DFT results

We ran DFT (r2SCAN) on the (010) surface of HfWO4 [Cmmm] (3.5 Å film) and found that its density of states N(E) averaged over approximately EF ± 0.2 eV is 0.456 states/eV per atom.
We ran DFT-PBEsol on MoFe2B4 [Immm] and found that its density of states N(E) averaged over approximately EF ± 0.2 eV is 0.536 states/eV per atom, its spin polarisation in the vicinity of the Fermi level is -62.78 % and its maximum local spin moment is 0.690 μB.
When a (100) slab of α-ZrSi [#62] (slab thickness = 14.0 Å) is calculated with DFT-PBEsol, the density of states N(E) averaged over approximately EF ± 0.2 eV is 0.502 states/eV per atom.
We ran PBE+D3(BJ) on an atomically thin sheet of monoclinic ZrSnSe2Te2 [#6] (2-layer) and found that its density of states N(E) averaged over approximately EF ± 0.2 eV is 0.269 states/eV per atom.